TiAs2-type hafnium diantimonide by DFT-r2SCAN -> real permittivity ε′ at 633 nm 8.7, imaginary dielectric function ε2(633 nm) 24
orthorhombic Ta13Mo3 intermetallic (Amm2) by DFT-r2SCAN -> real permittivity ε′ at 633 nm -0.64, imaginary dielectric function ε2(633 nm) 16
monoclinic Ba4TeI4 (C2/m) by r²SCAN+rVV10 -> real permittivity ε′ at 633 nm 1.1, imaginary dielectric function ε2(633 nm) 0.64
cubic NdCu4Au intermetallic (F-43m) by DFT-r2SCAN -> real permittivity ε′ at 633 nm 12, imaginary dielectric function ε2(633 nm) 14
hexagonal CaYGa intermetallic (P63/mmc) by DFT-r2SCAN -> real permittivity ε′ at 633 nm -1.4, imaginary dielectric function ε2(633 nm) 20
monoclinic Ca3NiZn3 intermetallic (C2/m) by DFT-r2SCAN -> real permittivity ε′ at 633 nm -8.9, imaginary dielectric function ε2(633 nm) 12
orthorhombic Mg3Ga8 intermetallic (Immm) by DFT-r2SCAN -> real permittivity ε′ at 633 nm -0.68, imaginary dielectric function ε2(633 nm) 32
orthorhombic Ba3Mg3Al8 intermetallic (Immm) by DFT-r2SCAN -> real permittivity ε′ at 633 nm -0.86, imaginary dielectric function ε2(633 nm) 28
MgNiSn (Pnma) by DFT-r2SCAN -> real permittivity ε′ at 633 nm -2.4, imaginary dielectric function ε2(633 nm) 10
tetragonal nickel platinum silicide (Ni3Pt4Si) (I4/mmm) by DFT-r2SCAN -> real permittivity ε′ at 633 nm -7.0, imaginary dielectric function ε2(633 nm) 25
orthorhombic AuSb2As (Pmm2) by DFT-r2SCAN -> real permittivity ε′ at 633 nm -17, imaginary dielectric function ε2(633 nm) 37
TaW2MnB4 (Pmm2) by DFT-r2SCAN -> real permittivity ε′ at 633 nm 1.1, imaginary dielectric function ε2(633 nm) 22
trigonal ordered Ba0.5Sr0.5CuGe (P-3m1) by DFT-r2SCAN -> real permittivity ε′ at 633 nm -3.8, imaginary dielectric function ε2(633 nm) 11
tetragonal calcium indium tin nitride (Ca2InSnN) (P4/mmm) by DFT-r2SCAN -> real permittivity ε′ at 633 nm -0.80, imaginary dielectric function ε2(633 nm) 23
tetragonal neptunium iron silicide (NpFe2Si2) (I4/mmm) by DFT-r2SCAN -> real permittivity ε′ at 633 nm 0.40, imaginary dielectric function ε2(633 nm) 18
orthorhombic calcium gold germanide (CaAuGe2) (Cmcm) by DFT-r2SCAN -> real permittivity ε′ at 633 nm 0.54, imaginary dielectric function ε2(633 nm) 12
Ca3Ni2Si4 (C2/m) by DFT-r2SCAN -> real permittivity ε′ at 633 nm -0.84, imaginary dielectric function ε2(633 nm) 11
monoclinic Y6ZnSe3S2 (C2/m) by DFT-r2SCAN -> real permittivity ε′ at 633 nm -1.5, imaginary dielectric function ε2(633 nm) 8.2
cubic rubidium sodium magnesium fluoride (Rb2NaMgF6) (Fm-3m) by DFT-r2SCAN -> real permittivity ε′ at 633 nm 1.2, imaginary dielectric function ε2(633 nm) 0.05
tetragonal yttrium nickel copper antimonide (Y2Ni4CuSb3) (P-4m2) by DFT-r2SCAN -> real permittivity ε′ at 633 nm 0.10, imaginary dielectric function ε2(633 nm) 12
tetragonal lanthanum platinum telluride (La2Pt2Te) (I4/mmm) by r²SCAN+rVV10 -> real permittivity ε′ at 633 nm 2.9, imaginary dielectric function ε2(633 nm) 15
monoclinic Y2AuSn intermetallic (P21/m) by DFT-r2SCAN -> real permittivity ε′ at 633 nm -1.1, imaginary dielectric function ε2(633 nm) 18
orthorhombic Y4Pt3Sn intermetallic (Pmm2) by DFT-r2SCAN -> real permittivity ε′ at 633 nm -1.5, imaginary dielectric function ε2(633 nm) 14
Ba2SbAs2 (P4/mbm) by r²SCAN+rVV10 -> real permittivity ε′ at 633 nm 4.2, imaginary dielectric function ε2(633 nm) 11
monoclinic palladium gallium silicide (Pd8GaSi2) (C2/m) by DFT-r2SCAN -> real permittivity ε′ at 633 nm -2.4, imaginary dielectric function ε2(633 nm) 18
tetragonal Ca2Rh3PdSn4 intermetallic (P-4m2) by DFT-r2SCAN -> real permittivity ε′ at 633 nm -7.4, imaginary dielectric function ε2(633 nm) 10
LaTiPO (P4/nmm) by DFT-r2SCAN -> real permittivity ε′ at 633 nm 4.5, imaginary dielectric function ε2(633 nm) 2.7
trigonal YSc3Zn8 intermetallic (P3m1) by DFT-r2SCAN -> real permittivity ε′ at 633 nm -5.7, imaginary dielectric function ε2(633 nm) 14
cubic barium palladium germanide (BaPdGe) (P213) by DFT-r2SCAN -> real permittivity ε′ at 633 nm 4.6, imaginary dielectric function ε2(633 nm) 17
hexagonal Nb4AuC2Se (P-6m2) by DFT-r2SCAN -> real permittivity ε′ at 633 nm -0.55, imaginary dielectric function ε2(633 nm) 19
CoTe2I (P-1) by r²SCAN+rVV10 -> real permittivity ε′ at 633 nm 5.5, imaginary dielectric function ε2(633 nm) 15
orthorhombic lanthanum palladium silicide (La2PdSi3) (Imm2) by DFT-r2SCAN -> real permittivity ε′ at 633 nm 4.1, imaginary dielectric function ε2(633 nm) 17